First-principles data

| Compound | Symmetry | System | Theory | Result | observed |
|---|---|---|---|---|---|
| SrPd2As2 | I4/mmm | (112) facet | DFT (PBEsol) | workfunction 4.0 eV | - |
| Cu3AsSe4 | Pmn21 | - | r2SCAN meta-GGA | modulus of rigidity (G) 28 GPa; Young's modulus 74 GPa | Cu3AsSe4 (I-42m): shear modulus = 25.2 GPa (298 K, ultrasound), Young's modulus = 70 GPa (298 K) |
| CdZn2O3 | Cc | - | r²SCAN+rVV10 | atomic volume 13 A^3/atom | - |
| PtSnTe | P213 | - | strained cells' levels (r²SCAN, without spin-orbit coupling) | electron deformation potential 2.9 eV | - |
| Zr2CS | R-3m | - | r2SCAN meta-GGA | crystallographic density Dx 6.01 g cm⁻³; energy relative to competing phases 70 meV atom⁻¹; cohesive energy 6.97 eV atom⁻¹; density of states at the Fermi energy 0.32 per eV per atom | Zr2CS (P63/mmc): density = 6.2 g/cm³ (theoretical density from lattice parameters) |
| ScV2Al4 | I4/mmm | (301) facet | r2SCAN meta-GGA | workfunction 3.9 eV | - |
| BaAg2GeS4 | P3121 | - | r²SCAN's bands fitted to HSE06's (with spin-orbit coupling) | energy gap Eg of the band structure used, at the HSE06+SOC level 2.33 eV | - |
| InAl3N4 | Cm | start: r²SCAN, carriers: holes | G0W0 from r²SCAN | single-shot GW effective mass of holes in the lightest direction 0.55 m_0; one-shot GW effective mass of holes in the heaviest direction 15.88 m_0; assured G0W0 hole DOS effective mass 1.80 m_0; G0W0 Fermi surface complexity factor for holes 2.4; assured p-type complexity factor calculated with G0W0 1.8 | - |